compound & symmetry & theory & remark & calculated band gap [eV] \\
\hline
BiCoO5Zn & #14 & HSE06 hybrid DFT & - & 1.88 \\
KVI4 & P-1 & HSE06 hybrid DFT & - & 1.46 \\
GePaSe & #139 & HSE06 hybrid DFT & - & 0.00 \\
InRu2Zr3 & #123 & r2SCAN meta-GGA & - & 0.00 \\
Ca4SmO(BO3)3 & Cm & HSE06 hybrid DFT & 4f levels left out & 6.16 \\
CaBi4S7 & Cm & GW (G₀W₀@r2SCAN) & - & 1.73 \\
Ba3GdInS6 & #167 & HSE06 hybrid DFT & - & 3.41 \\
C13H17BrO3 & #4 & HSE06 hybrid DFT & - & 4.02 \\
BaBr4Cu & #119 & HSE06 hybrid DFT & - & 2.13 \\
BrF2Gd & #166 & HSE06 hybrid DFT & - & 6.09 \\
K3AcNp2Se6 & C2/m & r2SCAN+rVV10 & - & 0.94 \\
PdZn2Zr2 & #127 & r2SCAN meta-GGA & - & 0.00 \\